Within HSE06, hexagonal BiSbSi3S9 [No. 173] (remark: doubtful: the cell and its end members may not have kept one structure) is found to have an energy of mixing from Bi2Si3S9 and Sb2Si3S9 in the P63/m structure of 1.564 meV/atom.